SiMe3(OH) adsorbed on bare Ru(0001), associative (non-dissociative) adsorption at 0.99 nm⁻² by r2SCAN+rVV10 → shortest adsorbate–surface O–Ru distance 2.22 Å, maximum change in Si–O bond length upon adsorption 0.042 Å, maximum change in Si–C bond length upon adsorption -0.012 Å